Crystal, Space group, Theory, Remark, Result, expt.
BiMg2O2(PO4), Cmcm, HSE06, without LO-TO splitting, highest phonon wavenumber at q = 0 (without LO–TO splitting) 1159 cm-1, -
dilithium selenide, Pnma, r²SCAN, -, calculated density 3.07 g/cm3; ΔE vs. competing phases 55 meV atom⁻¹; cohesive energy of the solid 3.27 eV atom⁻¹, "Li2Se (Fm-3m): density 2.91 g/cm³, cohesive energy 224 kcal/mol, or 3.24 eV per atom (298 K)"
Li2MgZnN2, R3m, r2SCAN+rVV10, -, cell volume per atom 10 Å³ per atom, -
Zr2Ge2SbTe, P4/nmm, r²SCAN, -, cell volume per atom 22 Å³ per atom, -